With DFT-HSE06, we obtain for PdNiF<sub>6</sub> (space group R-3) (spins up-down-up-down) a magnetic moment of 0.00 μB/atom. Experiment gives PdNiF6 (LiSbF6 type, R-3) a saturation moment per atom of 0.177 μB (4.2 K, magnetization vs 1/H).
With r2SCAN+D3(BJ), we obtain for As<sub>8</sub>Te<sub>3</sub> (space group R-3m) (at 1 GPa) a calculated band gap of 0.00 eV.
Calculations on BaZnPb<sub>2</sub> (space group I4/mmm) (+0.5% uniaxial strain along [110]) with DFT-PBEsol yield a volume of 28.7 Å³/atom.
With DFT-HSE06, we obtain for Rb<sub>2</sub>CaSe<sub>2</sub>O<sub>8</sub> (space group R-3m) a calculated band gap of 6.00 eV.
With DFT-PBEsol, we obtain for CrRh2Se4 (space group C2/m) (spins up-up-down) a mean distance to the nearest neighbour of 2.469 Å.
Calculations on Zr<sub>3</sub>Pd (space group Pm-3n) with SevenNet-0 (machine-learned potential) (remark: without LO-TO splitting) yield a highest zone-center phonon of 161 cm-1.
Calculations on RuRhCo<sub>6</sub> (space group Pmm2) (-1% biaxial strain in the (001) plane) with DFT-PBEsol yield a volume of 11.1 Å³/atom.
With r2SCAN+D4, we obtain for CHN (space group I4mm) (remark: doubtful: it includes the strain energy of another functional's geometry) a formation energy of 0.28 eV/atom.